DFT results

| Compound | Symmetry | Case | Functional | Remark | Result |
|---|---|---|---|---|---|
| γ2-Mn5Al8 | R3m | - | HSEsol | - | DOS near E_F (about ±0.4 eV) 0.386 states/eV per atom; electron spin polarization in an energy window around E_F -22.99 %; maximum site-projected spin moment 3.760 μB |
| Sb3Se4 | C2/m | sheet, 2 layers | rev-vdW-DF2 | doubtful: two programs disagree under rev-vdW-DF2 | cleaving energy 0.4 J m⁻² |
| AlTiNbO6 (aluminum titanium niobium oxide) | Cc | Ge substituting for Al (Ge_Al), 1 in 4 | DFT-PBEsol | - | net spin magnetisation per cell 0.998 μB; maximum site-projected spin moment 0.212 μB |
| SnGe3S2Se2 | R3m | (11-20) surface, 7.8 Å film | DFT-r2SCAN | doubtful: it includes the strain energy of another functional's geometry | surface energy 0.1 J m⁻² |
| Ti2VSn2S10 (titanium vanadium tin sulfide) | C2/m | sheet, 2 layers | HSE06+D3(BJ) | - | calculated VBM–CBM gap 0.8 eV |
| InGa3P3As | R3m | (11-20) surface, 5.9 Å film | HISS | - | calculated lowest direct band-gap energy E_dir 1.412 eV |
| hexagonal CrSi2 | - | Te substituting for Cr (Te_Cr), 1 in 9 | DFT-r2SCAN | - | a 4.492 Å; cell length c 6.416 Å; doped-site bond distance d_avg, averaged over the 10 nearest neighbours 2.693 Å; change in cell volume per atom 7.459 % |
| In5GaAs2Sb4 | C2 | (100) surface, 13.4 Å film | DFT-r2SCAN | - | ionization potential (IP) 4.7 eV |
| intermetallic HfFeRhAl | F-43m | (110) surface, 4.3 Å film | DFT-HSE06 | doubtful | WF 3.9 eV |
| KHBr2 | I4/mcm | Se substituting for Br (Se_Br), 1 in 16 | PET-OMat-S (machine-learned potential) | - | substitution energy E_sub 1.9 eV |
| intermetallic MnFe2Pt8 | C2/m | (001) surface, 11.8 Å film | r²SCAN+rVV10 | doubtful: it includes the strain energy of another functional's geometry | surface energy 2.3 J m⁻² |
| A15 Nb3Pt | Pm-3n | Zr substituting for Pt (Zr_Pt), 1 in 8 | PET-OMAD-S (machine-learned potential) | - | substitution energy E_sub 2.1 eV |
| CsCl2 (cesium chloride) | I4/mmm | (100) surface, 9.4 Å film | DFT (LDA) | doubtful: it includes the strain energy of another functional's geometry | surface energy 0.3 J m⁻² |
| intermetallic Y4Zn3Ga | R-3m | - | r²SCAN+SOC | - | DOS near E_F (about ±0.4 eV) 0.692 states/eV per atom |
| HoH2O2Cl | P21/m | - | mBEEF | - | maximum site-projected spin moment 3.851 μB |
| La4SnSbSe2 | P2/m | neutral vacancy on the Sn sublattice (V_Sn), 32-atom cell, from the pure elements | DFT-r2SCAN | - | E_form 2.7 eV |
| Ag2Cu3 | P4/nmm | (100) surface, 11.5 Å film | DFT-PBEsol | - | WF 4.4 eV |
| V4W3Mn | P4/mmm | (110) surface, 6.4 Å film | DFT-r2SCAN | - | calculated VBM–CBM gap 0.0 eV |
| Ta2NbP (tantalum niobium phosphide) | Cmcm | (010) surface, 9.6 Å film | DFT-PBEsol | - | calculated VBM–CBM gap 0.0 eV |
| Sr2MgS3 (strontium magnesium sulfide) | P-3m1 | (10-10) surface, 10.5 Å film | HISS | - | electron affinity (EA) 2.5 eV |
| Nb3MnSe6 | P6322 | - | r²SCAN+rVV10 | - | DOS near E_F (about ±0.4 eV) 0.380 states/eV per atom; electron spin polarization in an energy window around E_F 40.17 %; maximum site-projected spin moment 4.321 μB |
| Zr2Ge (zirconium germanide) | - | (100) film, about 10 Å thick, with Ti for the outermost Zr | DFT-r2SCAN | - | net magnetic moment μ 0.3 Bohr magnetons per atom |
| intermetallic Fe4Co5Ni7 | P2/m | Cr substituting for Fe (Cr_Fe) (site 4 of 4), 1 in 8 | DFT-PBEsol | doubtful | DOS near E_F (about ±0.4 eV) 1.016 states/eV per atom; electron spin polarization in an energy window around E_F -37.98 %; net spin magnetisation per cell 39.32 μB; maximum site-projected spin moment 2.722 μB |
| WMoSSe3 | P2_1/m | sheet, 4 layers | r²SCAN+D3(BJ)-ATM | - | electron affinity (EA) 3.9 eV |